Task: estimate the rev-vdW-DF2 result for the decomposition of surface-bound CH$_2$CHCHCO to surface-bound CHCHCHCO and hydrogen adatom on Ru(0001) (remark: this method missed its lab check).
Answer: intrinsic activation energy of the surface step, from the adsorbed reactant 0.39 eV and TS energy vs. gas-phase reactant -2.95 eV

Q: What does rev-vdW-DF2 give for HCOOH(ad) → CHOH(ad) + O(ad) on Cp/Mo(110) (Cp precoverage 2.3 × 10¹⁴ cm⁻²) (A = 1.75 nm²) (remark: this method missed its lab check on clean surfaces' barriers; the barrier may be too high, as the path starts above the reactants' lowest state)?
A: The intrinsic activation energy of the surface step, from the adsorbed reactant is 0.43 eV and the reverse barrier referenced to the products adsorbed separately is 1.72 eV.

Task: estimate the optB88-vdW//rev-vdW-DF2 result for the decomposition of surface-bound Al(CH$_3$)F$_2$ to surface-bound Al(CH$_3$)F and fluorine adatom on Rh(211) (remark: the same calculation in rev-vdW-DF2 missed its lab check).
Answer: intrinsic activation energy of the surface step, from the adsorbed reactant 0.97 eV and TS energy vs. gas-phase reactant -0.89 eV